Simulation summary

compound & case & functional & remark & energy of the transition state less that on the clean surface, both relative to the gas [eV] \\
\hline
the reaction Si3H8* → SiH3SiH2* + SiH3* on Co/Si-terminated CoSi(100) precovered with 1.3 iPr-amd per nm² & 1.56 nm² cell, iPr-amd: N,N'-diisopropylacetamidinate & rev-vdW-DF2 & this method missed its lab check on clean surfaces' barriers; the clean surface's cell may differ in width & 0.27 \\
the reaction Ir(CH2CHCHCH2)(Cp)* → Ir(CH2CHCHCH2)* + (Cp)* on Ir(111) precovered with 5.6 NH per nm² & 1.61 nm² cell & RPBE//rev-vdW-DF2 & the layer has a lower arrangement that the search missed; counts from the reactant's rearranged layer; the top may be too high, as its layer is in a higher form than the reactant's; the search may have missed a lower arrangement of the layer; DFT didn't follow the whole path; it binds differently on the clean surface; the clean surface's value is doubtful & 1.70 \\
reaction Ru(C2H5)Cp(CO)2* → Ru(C2H5)(CO)2* + (Cp)* on Ru(0001) precovered with 5.0 C2H5 per nm² & 1.59 nm² of surface per periodic cell & RPBE//rev-vdW-DF2 & the layer rearranges into a higher form than its reference, and a lower one may exist; the search may have missed a lower arrangement of the layer; only an estimate, as no saddle converged; it binds differently on the clean surface; the clean surface's value is doubtful & 3.36 \\
reaction SiCl* + H* → HCl* + Si* on Ni-terminated δ-Ni2Si(100) (axes b < a < c) precovered with 15.3 Si per nm² & 1.05 nm² of surface per periodic cell & RPBE//rev-vdW-DF2 & the barrier may be too high, as the path starts above the reactants' lowest state; it binds differently on the clean surface & 0.89 \\